Simulation summary

Ni$_{2}$PtCo$_{2}$(11$\bar{2}$0) surface (R3m), thickness t = 5.1 Å | r2SCAN | DOS near E$_{F}$ (about ±0.2 eV) 0.850 states/eV per atom | spin polarisation in the vicinity of the Fermi level -53.74 % | largest atomic spin magnetic moment 2.125 μB
Cd$_{3}$Sc(0001) surface (P6$_{3}$/mmc), thickness t = 7.4 Å | PBEsol (remark: doubtful) | DOS near E$_{F}$ (about ±0.2 eV) 0.580 states/eV per atom
Cu$_{2}$Ni$_{2}$Ru(001) surface (C2/m), thickness t = 12.2 Å | PBEsol | DOS near E$_{F}$ (about ±0.2 eV) 1.179 states/eV per atom | spin polarisation in the vicinity of the Fermi level -7.53 % | largest atomic spin magnetic moment 0.754 μB
dititanium carbide (Ti$_{2}$C) (Fd$\bar{3}$m), (001) face, thickness t = 4.3 Å | PBEsol | DOS near E$_{F}$ (about ±0.2 eV) 0.628 states/eV per atom
IrO2 (P42/mnm), (001) surface, 8.0 Å film | PBEsol | DOS near E$_{F}$ (about ±0.2 eV) 0.860 states/eV per atom
ordered Hf$_{0.5}$Ti$_{0.5}$Si (Pmc2$_{1}$) | PBE | DOS near E$_{F}$ (about ±0.2 eV) 0.284 states/eV per atom
Fe3CoB2 (Fmm2), (110) surface, 5.3 Å film | LDA | DOS near E$_{F}$ (about ±0.2 eV) 0.874 states/eV per atom | spin polarisation in the vicinity of the Fermi level -37.74 % | largest atomic spin magnetic moment 2.304 μB
hexagonal niobium disilicide(0001) surface, thickness t = 6.6 Å | r2SCAN | DOS near E$_{F}$ (about ±0.2 eV) 0.803 states/eV per atom
palladium ditelluride (PdTe$_{2}$) (P$\bar{3}$m1), (10$\bar{1}$0) face, thickness t = 14.0 Å | PBEsol | DOS near E$_{F}$ (about ±0.2 eV) 0.390 states/eV per atom
copper (Cu), (311) face, thickness t = 10.7 Å | PBE | DOS near E$_{F}$ (about ±0.2 eV) 0.267 states/eV per atom
CrTiH(010) surface (Amm2), thickness t = 4.8 Å | PBEsol (remark: doubtful) | DOS near E$_{F}$ (about ±0.2 eV) 0.906 states/eV per atom
AuCuFe2Bi2 (P-4m2), (001) surface, 22.7 Å film | PBEsol | DOS near E$_{F}$ (about ±0.2 eV) 1.025 states/eV per atom | spin polarisation in the vicinity of the Fermi level -54.48 % | largest atomic spin magnetic moment 2.828 μB
WZrSi2 (Pmc21) | r2SCAN | DOS near E$_{F}$ (about ±0.2 eV) 0.545 states/eV per atom
Al$_{4}$Ti(110) surface (C2/m), thickness t = 9.0 Å | LDA | DOS near E$_{F}$ (about ±0.2 eV) 0.636 states/eV per atom
L12 AuCu$_{3}$(111) surface (Pm$\bar{3}$m), thickness t = 4.3 Å | PBEsol (remark: doubtful: the k-mesh, or the interpolation on it, may be too coarse) | DOS near E$_{F}$ (about ±0.2 eV) 0.320 states/eV per atom
ordered Sn$_{0.5}$Ge$_{0.25}$Si$_{0.25}$ (P3m1) | PBEsol | DOS near E$_{F}$ (about ±0.2 eV) 0.254 states/eV per atom